According to HSE06-D3(BJ)//r2SCAN+rVV10, the etch step (*O)3Si(OH) + HF(g) + H2O(g) → (*O)2SiF(OH) + *OH + H2O(g) (HF breaking the Si-O back bond, with H2O as the proton's relay) on noncrystalline SiO2 with a mixed termination of Me3SiO (2.1 per nm²) and OH (2.1 per nm²) (initial coordination shell of the reacting Si: 4 O at 1.60, 1.61, 1.62 and 1.65 Å, scissile bond 1.61 Å, supercell area 1.45 nm²) (remark: not checked against measurements; a better way to the gas may need less; one patch of a glass that a learned potential made; one site of one small amorphous model; the product is barely a minimum) has a desorption energy of the gaseous product of 0.40 eV.